First-principles data

reaction of adsorbed cyclo[CCHCH2CH(O)CHCH] with adsorbed O to adsorbed cyclo[CCHCHCH(O)CHCH] and OH on Ru(10-15) | optB88-vdW//rev-vdW-DF2 (remark: not checked against measurements) | reaction energy relative to isolated adsorbed species, without coadsorbate interactions: -0.18 eV